{"formula": "Ru2CoSn(1 1 0)", "sg": "#225", "case": "4.3 Å thick film", "xc": "PBEsol", "surface energy [J/m²]": 1.7}
{"formula": "Sr2HfZrO6", "sg": "I4/m", "case": "(100) surface, 8.6 Å film", "xc": "MACE-MPA-0+D3(BJ) (machine-learned potential)", "surface energy [J/m²]": 1.5}
{"formula": "TiO2(10-11)", "sg": "#154", "case": "7.8 Å thick film", "lab value": "TiO2 (rutile, P42/mnm): mean surface energy 2.2 J/m² (calorimetry)", "xc": "Buckingham (force field)", "surface energy [J/m²]": 0.4}
{"formula": "L12 CuNi3(1 1 1)", "case": "4.0 Å thick film", "xc": "MEAM (force field)", "surface energy [J/m²]": 1.4}
{"formula": "L12 Zr3Al(1 1 1)", "case": "5.1 Å thick film", "xc": "MACE-MPA-0 (machine-learned potential)", "surface energy [J/m²]": 1.5}
{"formula": "WTiO4(0 0 1)", "sg": "#13", "case": "9.8 Å thick film", "xc": "MACE-MPA-0 (machine-learned potential)", "surface energy [J/m²]": 1.0}
{"formula": "Ga", "sg": "Cmce", "case": "(001) surface, 6.7 Å film", "lab value": "Ga (Cmce): mean surface energy 0.77 J/m² (293 K)", "xc": "PET-OMAD-S (machine-learned potential)", "surface energy [J/m²]": 0.6}
{"formula": "YSc2InN4(1 0 0)", "sg": "#119", "case": "11.6 Å thick film", "xc": "r2SCAN", "surface energy [J/m²]": 1.1}
{"formula": "ordered In0.5Al0.5N(1 1 0)", "sg": "#122", "case": "6.6 Å thick film", "xc": "PBE", "remark": "doubtful: it includes the strain energy of another functional's geometry", "surface energy [J/m²]": 1.8}
{"formula": "GaSb(1 1 0)", "case": "6.6 Å thick film", "xc": "PBEsol", "remark": "doubtful: it includes the strain energy of another functional's geometry", "surface energy [J/m²]": 0.6}
{"formula": "Ga5AlN6", "sg": "P31m", "case": "(10-10) surface, 4.8 Å film", "xc": "PBEsol", "surface energy [J/m²]": 2.0}
{"formula": "Mg2CdZnO4(11-20)", "sg": "#160", "case": "6.2 Å thick film", "xc": "vdW-DF", "surface energy [J/m²]": 1.6}